First-principles data

When the 4H polytype of SiC (P6₃mc) in which aluminum occupies 1.56% of the carbon sites (7.6×10²⁰ dopants per cm³) (periodic array of neutral dopants, site beside 4 Si (hexagonal), at the undoped r2SCAN lattice, site symmetry 3m, no spin-orbit coupling) is calculated with TASK on r2SCAN geometries (remark: not checked against measurements; another form is close in energy, and other methods may prefer it), the Al share of the CB edge is 1.6 % and the CBM exchange splitting ΔEex (minority − majority) is 0.014 eV.